Simulation summary

HSE06 hybrid DFT run on N_O-H complex near the a-HfO₂/a-In₃GaZn₂O₈ interface, 6.4 Å from interface 1 on the amorphous In₃GaZn₂O₈ side (remark: one site in one model; includes a wider rearrangement of the stack; the passivant doesn't stay bonded at the defect; not checked against measurements) finished: binding energy (positive if bound) relative to interstitial H 6.3 Å into the amorphous In3GaZn2O8 (Fermi level at the VBM of amorphous In3GaZn2O8) = 0.32 eV
HSE06 on r²SCAN geometries run on carborundum (P6₃mc), Cu_Si at the C-core 30° Shockley partial in the basal plane, 4H polytype, Burgers vector 1/3⟨1-100⟩, line along ⟨11-20⟩, glide plane (0001), core structure: glide set, with its core atoms paired along the line, one defect per 12.3 Å of line (remark: not checked against measurements) finished: transition level above the bulk valence band (-2/-3, in the bulk) = 2.77 eV
GGA-PBEsol run on pseudomorphic Rh overlayer on Ir(110) (remark: the same calculation in r2SCAN+rVV10 missed its lab check on wetting) finished: energy per atom to add monolayer 1 from the unstrained bulk metal (negative if it wets) = -0.35 eV, energy per atom to add monolayer 2 from the unstrained bulk metal = 0.00 eV, energy per atom to add monolayer 3 from the unstrained bulk metal = -0.01 eV, change in surface energy from the first monolayer, against the bulk metal = -0.54 J/m², binding energy per atom of the first monolayer against free atoms (positive if bound) = 7.02 eV, energy per atom to bury the first monolayer under the substrate's top layer = 0.39 eV
a collision-limit estimate on PBE0-D3(BJ) run on gas-phase reaction MoF5 → MoF4 + F (remark: not checked against measurements) finished: log10 of an upper bound on the high-pressure rate constant in s⁻¹ (200 °C) = -25.1, log10 of an upper bound on the high-pressure rate constant in s⁻¹ (300 °C) = -17.8, log10 of an upper bound on the high-pressure rate constant in s⁻¹ (400 °C) = -12.6
RPBE//rev-vdW-DF2 run on elementary step HCHO* → CH₂* + O* on EtCp-covered Ru(0001) (1.9 EtCp nm⁻²), periodic surface cell of 1.59 square nanometres finished: activation barrier from the adsorbed reactant = 1.29 eV, reverse activation barrier from the separately adsorbed products = 1.75 eV
RPBE//r²SCAN+rVV10 run on adsorbate-free Si(001)-(2×1) strained biaxially by −1.5% in the surface plane, reaction Sb (adatom) + Si (top layer) → Sb (top layer) + Si (adatom) (incorporation of an adatom), 2.29 nm² simulation cell (remark: not checked against measurements) finished: incorporation energy (negative if favourable) = -0.25 eV
GGA-PBEsol run on wurtzite GaN with 8.33% Gd on the cation sublattice, uniform switching path through layered-hexagonal, (0001) film, ε_biax = -2%, one quasirandom Ga₄₄Gd₄N₄₈ cell finished: spontaneous polarization (half the charge switched along c) = 135.7 μC/cm²
HSE06 on r²SCAN geometries run on a-In–Ga–Zn–O with cation ratio In:Ga:Zn = 2:1:2, O atom (bonded to 1 In and 3 Zn; 2.45 Å from the defect) at an O vacancy (charge +2; the missing O was bonded to 1 Ga and 3 Zn; nearest metals Ga at 2.1 Å, Zn at 2.2 Å, Zn at 2.3 Å, Zn at 2.7 Å and Zn at 3.2 Å) (remark: such values missed their lab check; a learned potential made the glass; includes a lasting rearrangement of the glass) finished: quadrupole coupling C_Q of ¹⁷O = -1.84 MHz
scalar-relativistic r²SCAN run on neutral O atom interacting with a neutral V atom in vacuum, screened-to-unscreened ratio of the internuclear potential, for the lowest state found (remark: not checked against measurements) finished: screening function (0.125 Å apart) = 0.434, screening function (0.15 Å apart) = 0.380, screening function (0.2 Å apart) = 0.292, screening function (0.25 Å apart) = 0.226, screening function (0.3 Å apart) = 0.180, screening function (0.35 Å apart) = 0.146
r²SCAN on HSE06 geometries run on beta-gallia, missing Ga atom complexed with a Si atom occupying a Ga lattice site, charge -1, spin 1/2, on the Ga site with 4 O at a mean 1.84 Å and the Ga site with 4 O at a mean 1.84 Å, about Cs symmetry, nucleus: Si with 6 O at 1.74 to 1.86 Å, part of the defect, 3.82 Å from the atom with the most spin (remark: this charge is never the stable one; the isotropic part lacks core polarization) finished: isotropic ²⁹Si hyperfine coupling a = 2.36 MHz, axial ²⁹Si hyperfine coupling b (A∥ = a + 2b) = -0.28 MHz
r²SCAN+rVV10 run on free-standing (112) slab of tetragonal (P42/nmc) Hf₀.₅Zr₀.₅O₂ with 8 cation layers, indexed on a 3.6 × 3.6 × 5.2 Å cell, Hf and Zr in alternate planes, with 1 × (3 O replaced by 2 N) on each face per 37 Å² cell (remark: not checked against measurements; it may have no barrier to the lower form; only metastable) finished: mean bond length in cation layer 1 (counted from the face with the higher vacuum level) = 2.065 Å, mean bond length in cation layer 2 (counted from the face with the higher vacuum level) = 2.155 Å, mean bond length in cation layer 3 (counted from the face with the higher vacuum level) = 2.163 Å, mean bond length in cation layer 4 (counted from the face with the higher vacuum level) = 2.127 Å, mean bond length in cation layer 5 (counted from the face with the higher vacuum level) = 2.126 Å, mean bond length in cation layer 6 (counted from the face with the higher vacuum level) = 2.173 Å
r²SCAN+rVV10 run on ferroelectric o-phase (Pca21) Hf₀.₅Zr₀.₅O₂ (001) layer between two grounded C-terminated TiC (111) contacts, 8 cation planes thick, ordered alloy, rock-salt TiC strained to fit the film, single domain, polarization counted from cubic fluorite, planes counted from the interface that the polarization points away from (remark: not checked against measurements; an electrode reconstructed; an interface reacted) finished: mean cation Bader charge in cation plane 1 = 2.54 e, mean cation Bader charge in cation plane 2 = 2.67 e, mean cation Bader charge in cation plane 3 = 2.67 e, mean cation Bader charge in cation plane 4 = 2.67 e, mean cation Bader charge in cation plane 5 = 2.67 e, mean cation Bader charge in cation plane 6 = 2.67 e
ωB97M-V/SMD//B3LYP-D4 run on first TS of Si-N bond scission by the HF₂⁻ ion in aqueous solution (Si(NH₂)₂F-NH₂ cluster model of silicon nitride), 3 further explicit waters, etchant at 1 mol/L, associative path; at this point: Si-F forms finished: Si-N Wiberg bond order (bond to the leaving group) = 0.88, intrinsic atomic orbital charge on the central Si = 1.88 e, intrinsic atomic orbital charge on the leaving N = -1.05 e, Si-F Wiberg bond order (forming bond) = 0.07
harmonic transition-state theory on RPBE//rev-vdW-DF2 run on surface reaction Al(CH₃O)I_ads → AlI_ads + CH₃O_ads on Al₃Ta(110), Al termination (remark: the saddle has no imaginary mode on a rigid slab) finished: log10 of the forward rate constant in s⁻¹ (200 °C) = 5.0, log10 of the forward rate constant in s⁻¹ (300 °C) = 6.3, log10 of the forward rate constant in s⁻¹ (400 °C) = 7.2
r²SCAN+rVV10 run on polar orthorhombic (Pca21) Hf₀.₅Zr₀.₅O₂ with Ga on 6.25% of the cation sites and compensating vacancies on 1.56% of the O sites, stress-free, single Hf₁₅Zr₁₅Ga₂O₆₃ special quasirandom structure, collective polarization reversal through the nonpolar tetragonal intermediate (remark: the tetragonal structure is distorted) finished: volume per cation site (at the transition state) = 33.56 Å³, calculated band gap (at the transition state) = 4.1 eV
DD-PBE0 run on interstitial Cl in a non-crystalline In-Ga-Zn mixed oxide (In:Ga:Zn = 1:1:2 by moles of metal), relative to ½Cl₂ with E_F at the conduction band minimum, for a site whose q = -1 configuration is chloride, Cl bridging two Zn atoms at 2.31 and 2.62 Å (remark: a learned potential made the glass; not checked against measurements; one site in one model) finished: formation energy (charge -1) = -1.42 eV
transition-state theory on rev-vdW-DF2//r²SCAN+rVV10 run on fluorinated (-111) surface of monoclinic ZrO₂ with 18.0 F atoms per nm², ligand transfer F* + Si(CH3)4 → CH3* + SiF(CH3)3, which hands CH3 to a top Zr atom (originally bonded to 5 F and 3 O), in-plane supercell area: 1.33 nm2 (remark: r2SCAN+rVV10 missed its lab check on barriers; a higher saddle may lie on the way; a lower path may exist; other bonds change too; the products lie above the transition state; the starting site has a lower form; the surface is metastable, as it has a lower form) finished: log10 of the rate of crossing the barrier in s⁻¹ (from the gas at 1 Torr, per free site, 150 °C) = -16.0, log10 of the rate of crossing the barrier in s⁻¹ (from the gas at 1 Torr, per free site, 250 °C) = -12.9, log10 of the rate of crossing the barrier in s⁻¹ (from the gas at 1 Torr, per free site, 350 °C) = -10.7, log10 of the rate constant of crossing the barrier in s⁻¹ (from the adsorbed state, 150 °C) = -8.7, log10 of the rate constant of crossing the barrier in s⁻¹ (from the adsorbed state, 250 °C) = -5.0, log10 of the rate constant of crossing the barrier in s⁻¹ (from the adsorbed state, 350 °C) = -2.5
scalar-relativistic CCSD(T) run on an isolated pair of neutral Ar and Zn atoms, lowest electronic state found, relative to the separate atoms (remark: not checked against measurements) finished: interaction energy (0.2 Å apart) = 10136.3 eV, interaction energy (0.25 Å apart) = 6267.2 eV, interaction energy (0.3 Å apart) = 4032.6 eV, interaction energy (0.35 Å apart) = 2719.6 eV, interaction energy (0.4 Å apart) = 1920.3 eV, interaction energy (0.45 Å apart) = 1406.9 eV
PBE0-D3(BJ)//ωB97X-D3(BJ) run on electron-induced dipolar dissociation of gaseous TiCl(OH) into TiCl⁺ and OH⁻ (remark: not checked against measurements) finished: thermochemical threshold energy at 0 K = 10.59 eV
HSE06 on r²SCAN geometries run on a-In–Ga–Zn–O with cation ratio In:Ga:Zn = 4:2:3, O atom (bonded to 2 In and 2 Zn; 3.38 Å from the defect) at interstitial H (charge -1; as H on metal; nearest metals In at 1.8 Å, In at 2.1 Å, Zn at 2.5 Å, Ga at 2.5 Å and Zn at 3.2 Å) (remark: such values missed their lab check; a learned potential made the glass; usually not the lowest form at this charge) finished: quadrupole coupling C_Q of ¹⁷O = 3.75 MHz
r²SCAN+rVV10 run on Y,Nb-codoped polar orthorhombic ZrO₂ (Pca2₁) with 6.25% Y and 6.25% Nb on the cation sites, -2% biaxial strain relative to the polar phase's (001) plane, lowest-energy orientation for this phase, one Zr₂₈Y₂Nb₂O₆₄ SQS cell finished: volume per cation site = 33.99 Å³, mean in-plane stress (positive if tensile) = -0.7 GPa
r²SCAN+rVV10 run on fluorinated wurtzite ZnO(10-10), with 11.9 F per nm², ligand transfer F* + NbCl5 → Cl* + NbFCl4, which hands Cl to a top Zn atom (originally bonded to 4 F and 1 O), 1.34 nm² cell (remark: the surface is metastable, as it has a lower form) finished: Bader charge of the reacting F atom at the transition state = -0.69 e, Bader charge of the reacting Nb atom at the transition state = 2.54 e, Bader charge of the reacting Cl atom at the transition state = -0.60 e
B2GP-PLYP-D3(BJ)//ωB97X-D3(BJ) run on gaseous TaS⁻, triplet, anion of: tantalum monosulfide (remark: the singlet is spin-contaminated, so the true gap is probably about twice this) finished: electronic energy of the singlet relative to the triplet = 0.30 eV
PBE0-D3(BJ)//ωB97X-D3(BJ) run on the gas-phase dissociative ionization e⁻ + SbH2(OMe) → SbH2 + OCH3⁺ (rearranged) + 2 e⁻ (remark: not checked against measurements) finished: thermochemical threshold energy at 0 K = 9.91 eV
r²SCAN+rVV10 run on trimethylaluminium on clean Mo(110), associative (non-dissociative) adsorption at 0.89 nm⁻² (remark: at best metastable, as a reacted form is lower in r2SCAN+rVV10) finished: shortest bond from adsorbate Al to surface Mo = 2.70 Å, shortest bond from adsorbate C to surface Mo = 2.56 Å, largest change in Al-C bond length on adsorption = 0.064 Å, largest change in C-H bond length on adsorption = 0.034 Å
LAK with a full core hole on r²SCAN geometries run on amorphous In-Ga-Zn oxide (In:Ga:Zn = 3:1:2), O atom (neighbours Zn at 1.94 Å (which has 3 O), Zn at 1.97 Å (4 O), Zn at 1.99 Å (4 O), Zn at 2.00 Å (4 O); 3.18 Å from the defect) at an O vacancy (charge 0; the missing O was bonded to 1 In, 1 Ga and 2 Zn; nearest metals Ga at 1.8 Å, Zn at 1.9 Å, Zn at 2.4 Å, In at 2.5 Å and In at 3.4 Å), 1 eV broadening, energy scale calibrated to ZnO's measured peak (remark: such values missed their lab check; a learned potential made the glass) finished: onset of the O K-edge absorption (where the cross-section reaches 0.25 Mb) = 531.78 eV, centroid of the O K-edge absorption (over 528 to 548 eV) = 538.36 eV, peak energy of the O K-edge absorption (1st of 2 peaks) = 536.7 eV, peak energy of the O K-edge absorption (2nd of 2 peaks) = 541.4 eV
RPBE//rev-vdW-DF2 run on Ir(CO)₄(ads) → Ir(CO)₃(ads) + CO(ads) on Ir(111) (remark: this method puts whole depositions too far uphill; a ligand is bound by another atom than usual) finished: reaction energy (each species adsorbed separately) = -1.10 eV
r²SCAN+rVV10//rev-vdW-DF2 run on reaction cyclo[C(CH2CH3)(Si)CHCHCHCH]* → (EtCp)* + Si* on Ni-terminated δ-Ni2Si(100) (axes b < a < c) (remark: not checked against measurements; the surface itself rearranges) finished: reaction energy (each species adsorbed separately) = 0.25 eV
HSE06 on r²SCAN geometries run on a-In–Ga–Zn–O with cation ratio In:Ga:Zn = 3:1:1, O atom (bonded to 2 In and 2 Ga; 2.50 Å from the defect) at an O vacancy holding one H (charge -1; as H on metal; the missing O was bonded to 3 In and 1 Ga; nearest metals Ga at 1.4 Å, In at 2.0 Å, In at 2.5 Å, In at 3.6 Å and Ga at 3.9 Å) (remark: such values missed their lab check; a learned potential made the glass; metals trap two of the electrons, and in HSE06 such forms are almost never as stable as charge +1) finished: quadrupole coupling C_Q of ¹⁷O = 2.39 MHz
ωB97M-V//ωB97X-D3(BJ) run on gaseous V(NMe2)4⁺, cation of: tetrakis(dimethylamido)vanadium finished: ground-state spin multiplicity = 1
r²SCAN+rVV10 run on a-SiO₂ slab with 4.1 surface OH per nm², reaction O-H* + Ta(NMe2)5 → O-Ta(NMe2)4* + HNMe2 (Ta(NMe2)5 = pentakis(dimethylamido)tantalum) at a full inhibitor layer of bis(dimethylamino)dimethylsilane (bound by SiMe2(NMe2)2 + H* → SiC4H12N* + C2H7N; 2.1 per nm²), 1.45 nm² periodic slab model (remark: an unconfirmed saddle; one patch of a glass that a learned potential made; the slab has a lower form) finished: reacting H-N distance at the transition state = 1.06 Å, reacting Ta-O distance at the transition state = 2.98 Å, reacting O-H distance at the transition state = 1.58 Å, reacting Ta-N distance at the transition state = 2.22 Å
r²SCAN+rVV10 run on B1-phase Al₀.₈₃Sc₀.₁₇N with In occupying 16.7% of cation sites, relaxed lattice parameters and positions (zero stress), one Al₃₂Sc₈In₈N₄₈ SQS, no configurational averaging finished: effective coordination number of Al = 5.7, mean bond length of Al = 2.063 Å, effective coordination number of Sc = 5.9, mean bond length of Sc = 2.179 Å, effective coordination number of In = 5.9, mean bond length of In = 2.220 Å